Calculated properties

Within r²SCAN+rVV10, a 5-atom Fe cluster on bare MgO(100) (unreacted with the surface) (remark: this method missed its lab check; the flat form isn't level) is found to have an E(heaped or upright) − E(flat-lying) of -1.45 eV.
a 2-atom Pt cluster on hydroxylated monoclinic HfO2(-111), with 2.3 terminal OH and 2.3 bridging OH per nm² (unreacted with the surface) was studied in HSE06+D3(BJ)//r²SCAN+rVV10 (remark: the same calculation in r2SCAN+rVV10 missed its lab check; rests on an intact structure that is metastable against reacting with the surface), where its E(heaped or upright) − E(flat-lying) equals 0.72 eV.
an adsorbed Nb 5-mer on clean rutile-type TiO2(110) (unreacted with the surface) was studied in rev-vdW-DF2 (remark: the same calculation in r2SCAN+rVV10 missed its lab check; rests on an intact structure that is metastable against reacting with the surface; depends on the slab's thickness), where its E(heaped or upright) − E(flat-lying) equals -1.09 eV.
Within r²SCAN+rVV10, a supported Pt_4 cluster on a single layer of MoSe2 (unreacted with the surface) (remark: this method missed its lab check) is found to have an E(heaped or upright) − E(flat-lying) of -1.45 eV.